First-principles data

We ran r2SCAN meta-GGA on cubic Al [#225] (fully relaxed (111)[1-10] shear deformation) (remark: past the first instability in r2SCAN) and found that its bond length d of the most stretched Al–Al pair at a shear strain of 17.5% is 3.109 angstrom, its bond length d of the most stretched Al–Al pair at a shear strain of 18.6% is 3.134 angstrom, its bond length d of the most stretched Al–Al pair at a shear strain of 21% is 3.187 angstrom and its bond length d of the most stretched Al–Al pair at a shear strain of 24.5% is 3.267 angstrom.